DFT results

Calculations on Bi1 K2 Rb1 in P-6m2, hexagonal with DFT (PBEsol) yield an E_form of -0.37 eV atom⁻¹. Calculations on a substitutional cobalt impurity at the nickel site (9-fold site) in Mg1 Ni1 Sc1 in P31m, trigonal (1 in 9) with DFT (PBEsol) yield a ΔE_sub of 0.44 eV.